diamond cubic Si in Fd-3m, C–Ge complex (C(i)–Ge(Si)), M_tot = 1 μ_B at q = +1, M_tot = 0 μ_B at q = 0 by HSE06 + one-dimensional multiphonon theory (remark: other routes probably dominate; such values missed their lab check badly, and real capture can be far faster) -> direct multiphonon-emission cross section for valence-band hole capture at 450 K, q = 0 1.1e-15 cm², hole trapping coefficient at 300 K via direct multiphonon emission, trap charge state 0 prior to capture 1.1e-08 cm³/s, E_a(σ_p) near 300 K, q = 0 before capture 0.03 eV